Simulation summary

According to r²SCAN, La4Se3SF4 (space group Fmm2, orthorhombic) has a hole mass (harmonic mean over directions) of 0.602 m_e, a highest zone-centre vibration of the computed cell of 346.0 cm⁻¹ and an energy of mixing from LaSF and LaSeF in the P-6m2 structure of 4.589 meV/atom.
At the PBEsol level, BaSrTe2 (space group P4/mmm) (at 3 GPa) (remark: doubtful) shows a mean electronic relative permittivity of 6.683, a mean lattice thermal conductivity at 300 K of 9.370 W/(m K), a lattice thermal conductivity across the c axis at 300 K of 9.805 W/(m K), a lattice thermal conductivity along the c axis at 300 K of 8.500 W/(m K), a mean lattice thermal conductivity at 300 K with a single isotope of each element of 9.565 W/(m K) and a long-wavelength refractive index (mean over directions) of 2.585.